Simulation summary

Formula  Space group  Functional  Remark  ΔEf [eV/atom]
LiYTe2  R-3m  PET-OMat-S (machine-learned potential)  -  -1.3
TaNbCN  R3m  PBE  doubtful: it includes the strain energy of another functional's geometry  -0.8